Formula & Symmetry & Theory & Result \\
\hline
NaSr2AsO4 & Pmn21 & r2SCAN & density ρ 4.47 g/cm^3; ΔE vs. competing phases -20 meV/atom; E$_{coh}$ 4.75 eV atom⁻¹ \\
AlAsCo$_4$Mn$_2$ & I4$_1$/amd, no. 141 & r2SCAN & density ρ 8.07 g/cm^3; ΔE vs. competing phases -13 meV/atom; E$_{coh}$ 4.31 eV atom⁻¹; total density of states (TDOS) at E$_F$ 0.29 per eV per atom \\
AgGaO2 & Pna21 & r2SCAN & density ρ 6.39 g/cm^3; ΔE vs. competing phases 89 meV/atom; E$_{coh}$ 4.18 eV atom⁻¹ \\
AgMgAlS3 & Cc & r2SCAN+rVV10 & density ρ 3.27 g/cm^3; ΔE vs. competing phases 32 meV/atom; E$_{coh}$ 4.13 eV atom⁻¹ \\
Ca$_2$Ru$_4$Si$_4$Sr & I4mm, no. 107 & r2SCAN & density ρ 5.33 g/cm^3; ΔE vs. competing phases 14 meV/atom; E$_{coh}$ 5.25 eV atom⁻¹; total density of states (TDOS) at E$_F$ 0.27 per eV per atom \\
AgBaFTe & R$\bar{3}$m, no. 166 & r2SCAN+rVV10 & density ρ 6.12 g/cm^3; ΔE vs. competing phases 124 meV/atom; E$_{coh}$ 4.28 eV atom⁻¹ \\
Ge$_2$SSe$_3$ & C2, no. 5 & r2SCAN+rVV10 & density ρ 4.39 g/cm^3; ΔE vs. competing phases -1 meV/atom; E$_{coh}$ 3.53 eV atom⁻¹ \\
Bi8Mo7Se12S14 & R3 & r2SCAN+rVV10 & density ρ 6.15 g/cm^3; ΔE vs. competing phases 16 meV/atom; E$_{coh}$ 4.05 eV atom⁻¹ \\
B$_3$Be$_{12}$C$_9$GeN$_3$Si$_8$ & P6$_3$cm, no. 185 & r2SCAN & density ρ 3.09 g/cm^3; ΔE vs. competing phases 97 meV/atom; E$_{coh}$ 5.56 eV atom⁻¹ \\
PdRhS$_2$Se$_2$ & Pca2$_1$, no. 29 & r2SCAN & density ρ 6.31 g/cm^3; ΔE vs. competing phases 65 meV/atom; E$_{coh}$ 3.80 eV atom⁻¹; total density of states (TDOS) at E$_F$ 0.45 per eV per atom \\
Cs$_4$Mn$_{15}$S$_{21}$ & C2/m, no. 12 & r2SCAN & density ρ 4.07 g/cm^3; ΔE vs. competing phases 62 meV/atom; E$_{coh}$ 3.89 eV atom⁻¹; total density of states (TDOS) at E$_F$ 0.29 per eV per atom \\
LuRhO3 & Pnma & r2SCAN & density ρ 9.73 g/cm^3; ΔE vs. competing phases -34 meV/atom; E$_{coh}$ 6.03 eV atom⁻¹ \\